Computed values

Calculations on the Sn2PbSi (010) surface in P2_1/m, #11 (d_slab = 4.4 Å) with r²SCAN yield a density of states within about 0.2 eV of the Fermi energy of 0.431 states/eV per atom.
With revPBE, we obtain for the CsCl-type ruthenium aluminide (110) surface (d_slab = 10.6 Å) a density of states within about 0.2 eV of the Fermi energy of 0.984 states/eV per atom.
Calculations on a film, in (001) orientation, of CoPtNi (~13 Å thick ({0001} of the parent hexagonal lattice), outermost Pt replaced by Al) with PBE yield a density of states within about 0.2 eV of the Fermi energy of 1.146 states/eV per atom, a spin polarization P close to the Fermi level of -54.82 % and a largest atomic spin magnetic moment of 1.734 μ_B.
Calculations on the PbGe3 (11-20) surface in P3m1, #156 (d_slab = 6.3 Å) with PBE yield a density of states within about 0.2 eV of the Fermi energy of 0.459 states/eV per atom.
Calculations on a film, in (11-20) orientation, of AuPdSn2 (thickness ≈ 8 Å, Pb substituted for the outermost Sn) with PBE yield a density of states within about 0.2 eV of the Fermi energy of 0.660 states/eV per atom.
With PBEsol, we obtain for the rocksalt gadolinium nitride (001) surface (d_slab = 12.2 Å) (remark: doubtful) a density of states within about 0.2 eV of the Fermi energy of 0.032 states/eV per atom and a spin polarization P close to the Fermi level of 60.85 %.
With PBE, we obtain for the (11-20) surface of Zr2CSn MAX phase in P63/mmc (5.0 Å film) a density of states within about 0.2 eV of the Fermi energy of 0.595 states/eV per atom.
Calculations on the (100) surface of Mo3B2 in P4/mbm (6.0 Å film) with r²SCAN yield a density of states within about 0.2 eV of the Fermi energy of 0.434 states/eV per atom.
Calculations on an atomically thin sheet of Fe2AsI in P4mm, #99 (4-layer) with PBE+rVV10L yield a density of states within about 0.2 eV of the Fermi energy of 0.589 states/eV per atom, a spin polarization P close to the Fermi level of -2.28 % and a largest atomic spin magnetic moment of 2.450 μ_B.
With LDA, we obtain for the TiCoSi (010) surface in Pnma, #62 (d_slab = 3.7 Å) a density of states within about 0.2 eV of the Fermi energy of 0.895 states/eV per atom.
With WC, we obtain for the WMoSi4 (100) surface in C2/m, #12 (d_slab = 7.9 Å) a density of states within about 0.2 eV of the Fermi energy of 0.564 states/eV per atom.
Calculations on the Ti2CN (11-20) surface in R-3m, #166 (d_slab = 7.5 Å) with r²SCAN yield a density of states within about 0.2 eV of the Fermi energy of 0.341 states/eV per atom.
With PBEsol, we obtain for the (010) surface of TiSi in Cmmm (4.1 Å film) a density of states within about 0.2 eV of the Fermi energy of 0.561 states/eV per atom.
With PBE, we obtain for FePtPd2Ni2 in C2, #5 a density of states within about 0.2 eV of the Fermi energy of 0.979 states/eV per atom, a spin polarization P close to the Fermi level of -64.24 % and a largest atomic spin magnetic moment of 3.078 μ_B.
With revPBE, we obtain for MgAg2La in Fm-3m a density of states within about 0.2 eV of the Fermi energy of 0.893 states/eV per atom and a mean Fermi velocity ⟨vF⟩ of 4.113 10⁵ m/s.
Calculations on the (10-10) surface of PtNiTe2 in P-3m1 (10.8 Å film) with PBE yield a density of states within about 0.2 eV of the Fermi energy of 0.625 states/eV per atom.
With PBEsol, we obtain for the rocksalt tin antimonide (001) surface in Fm-3m, #225 (d_slab = 6.1 Å) a density of states within about 0.2 eV of the Fermi energy of 0.447 states/eV per atom.
Calculations on a sheet of TiVTe4 in P2/m (1 layer) with LDA yield a density of states within about 0.2 eV of the Fermi energy of 0.667 states/eV per atom, a spin polarization P close to the Fermi level of 31.57 % and a largest atomic spin magnetic moment of 0.934 μ_B.
Calculations on the Ti2HfCN2 (110) surface in I4/mmm, #139 (d_slab = 8.8 Å) with PBE yield a density of states within about 0.2 eV of the Fermi energy of 0.298 states/eV per atom.
With r²SCAN, we obtain for the TaNbCN (11-20) surface in R-3m, #166 (d_slab = 7.8 Å) a density of states within about 0.2 eV of the Fermi energy of 0.392 states/eV per atom.
Calculations on the fcc aluminum (110) surface (d_slab = 5.6 Å) with PBEsol yield a density of states within about 0.2 eV of the Fermi energy of 0.440 states/eV per atom.
Calculations on the Co2Cu (001) surface in P2/m, #10 (d_slab = 12.1 Å) with r2SCAN+rVV10 yield a density of states within about 0.2 eV of the Fermi energy of 0.643 states/eV per atom, a spin polarization P close to the Fermi level of -54.76 % and a largest atomic spin magnetic moment of 1.968 μ_B.
With LDA, we obtain for the Mn2Au5 (100) surface in C2/m, #12 (d_slab = 4.5 Å) a density of states within about 0.2 eV of the Fermi energy of 0.483 states/eV per atom, a spin polarization P close to the Fermi level of -34.44 % and a largest atomic spin magnetic moment of 4.144 μ_B.
With PBEsol, we obtain for a (010) film of TaW (about 9 Å thick ({110} on the underlying cubic axes)) a density of states within about 0.2 eV of the Fermi energy of 0.793 states/eV per atom.